{"compound": "O vacancy in TiN(001)/m-HfO2(010)/TiN(001)", "system": "6.9 Å from the electrode's outer plane at interface 1, in the monoclinic HfO2, at a site bonded to 4 Hf, 9.4×10¹³ per cm²", "method": "r2SCAN", "remark": "one site in one model; not checked against measurements", "formation energy with E_F at the electrode Fermi level, relative to O2 molecules [eV]": 6.56, "E_scav of this O onto an interior N site of the electrode, that N pushed towards or into the interface (negative = favourable) [eV]": 6.66, "ΔE_scav for O from this site into a N vacancy already present in the electrode (< 0 favourable) [eV]": 2.00, "energy to move O from this site to the nearer interface (negative if favorable) [eV]": 0.44}
{"compound": "N replacing O in the TaN(001) / a-HfO2 / TaN(001) stack", "system": "8.2 Å from the electrode's outer plane at interface 1, in the amorphous HfO2, at a site bonded to 3 Hf, 8.0×10¹³ per cm²", "method": "LAK", "remark": "one site in one model; not checked against measurements", "formation energy with E_F at the electrode Fermi level, relative to N2 and O2 molecules [eV]": 3.09}
{"compound": "Ti on Zr's site in a stack of monoclinic ZrO2(010) between TiN(001) electrodes", "system": "2.0 Å from the electrode's outer plane at interface 1, at a site bonded to 1 N + 6 O, 9.2×10¹³ per cm²", "method": "HSE06", "remark": "one site in one model; a hybrid's energy for a metal is a doubtful reference; not checked against measurements", "formation energy at the electrode's Fermi level (against hcp Ti and hcp Zr) [eV]": 1.32}
{"compound": "O vacancy in a TiN(111)/orthorhombic Hf0.5Zr0.5O2/TiN(111) stack with 5.6 extra O atoms per nm²", "system": "4.0 Å from the electrode's outer plane at interface 2, in the orthorhombic Hf0.5Zr0.5O2, at a site bonded to 2 Hf + 2 Zr, 6.3×10¹³ per cm²", "method": "HSE06", "remark": "one site in one model; includes a false magnetism of the electrode; far spins add noise; not checked against measurements", "formation energy with E_F at the electrode Fermi level, relative to O2 molecules [eV]": 6.17, "gettering energy of this site's O into interior interstitial sites of the electrode (negative = favorable) [eV]": 7.25, "ΔE_scav for O from this site into a N vacancy already present in the electrode (< 0 favourable) [eV]": 1.72, "energy to move O from this site to the nearer interface (negative if favorable) [eV]": 2.32}